Simulation summary

crystal  case  theory  remark  indium-115 quadrupolar coupling C_Q [MHz]  ηQ
amorphous In-Zn oxide (In:Zn = 1:1)  In atom (with a share of the trapped electrons; neighbours O at 2.08, 2.18 and 2.22 Å; nearest metal Zn at 2.97 Å; 5.04 Å from the defect) at an O vacancy holding one H (charge -1; as H on metal; the missing O was bonded to 1 In and 2 Zn; nearest metals Zn at 1.7 Å, Zn at 1.9 Å, In at 2.1 Å, Zn at 3.3 Å and Zn at 3.5 Å)  DFT (r2SCAN)  such values missed their lab check, which had only other elements; a learned potential made the glass; it may ionize in a larger cell; metals trap two of the electrons, and in HSE06 such forms are almost never as stable as charge +1; the sign means little, as η is near 1  268  0.96